Calculated properties

DD-r²SCANH gives CaMgC₂N₄ (R3̄m) a theoretical smallest valence-to-conduction band gap at the same k-point of 6.393 eV. DFT (r2SCAN) gives RhPdO2 (R-3m) (-0.8% uniaxial strain along [0001]) a volume per atom of 12.1 Å^3/atom. TPSS gives CsCdSb (P6₃mc) a formation energy per atom of -0.31 eV atom⁻¹. DFT (r2SCAN) gives Tl₂MgCl₂I₂ (I4/mmm) (at 1.5 gigapascals) a bulk modulus of 32 GPa. DFT (PBEsol) gives MgLaNi₂Ga₂ (P3̄m1) a density of states within about 0.2 eV of the Fermi energy of 0.624 states/eV per atom. hybrid DFT (HSE06) gives Na3Ba3As2Bi (P-62m) (at 4.5 GPa) a theoretical E_gap of 1.33 eV. rVV10 gives C₁₀H₄Br₄N₂ (Cc) (at 2 gigapascals) a lowest optical phonon frequency at Γ (imaginary shown as negative) of 41.27 1/cm. DFT (PBEsol) predicts that NaLuCo₄O₈ (F4̄3m) has a conduction-band effective mass of 0.89 m0. hybrid DFT (HSE06) predicts that VBr₂Cl (Ama2) has a theoretical E_gap of 1.71 eV. DFT (PBEsol) gives Li2CaMgI6 (R3) a lowest optical phonon frequency at Γ (imaginary shown as negative) of 43.93 1/cm. DFT (r2SCAN) gives Ru₃Pt₂NiAl₂ (P4/mmm) ([001], [110] shear strain component = +3.6%) an average nearest-neighbor distance ⟨d_NN⟩ of 2.552 Å, a minimum distance from Ru to its nearest neighbors of 2.524 Å and a longest Ru bond length in the first coordination shell of 2.790 Å. MACE-MPA-0 (machine-learned potential) predicts that CdVO3 (I4/mcm) has a lowest optical phonon frequency at Γ (imaginary shown as negative) of -320.9 1/cm.